Simulation summary

## 2H-tungsten diselenide, P-on-Se substitution neighboring a Ta-on-W substitution
HSE06 results
binding energy (Fermi energy at the valence band edge, positive means attraction): 0.03 eV
binding energy (Fermi energy at mid-gap, positive means attraction): -0.65 eV
binding energy (Fermi energy at the conduction band edge, positive means attraction): -0.65 eV
binding energy (neutral defects, positive means attraction): 0.03 eV

## TiMnPd6(112) surface in P4/mmm, #123, terminated by TiMnPd6 over TiMnPd6
r2SCAN results
surface energy γ: 1.7 J/m²